Computed values

amorphous 3:1:1 indium-gallium-zinc oxide, O atom (bonded to 3 In and 1 Ga; 2.72 Å from the defect) at interstitial H (charge -1; as a hydroxyl; nearest metals Zn at 2.3 Å, Zn at 2.4 Å, Ga at 2.5 Å, Ga at 2.6 Å and In at 2.6 Å) / r2SCAN (remark: not checked against measurements; a learned potential made the glass; it may ionize in a larger cell; metals trap two of the electrons, and in HSE06 such forms are almost never as stable as charge +1; without the cell's charged background, about 0.2 eV higher per unit of positive charge; with the core hole its sign may differ) / O 1s XPS binding energy shift (initial-state approximation) referenced to the mean of all O sites in the defect-free film 0.66 eV / initial-state ΔBE(O 1s) vs. the same atom without the defect 0.02 eV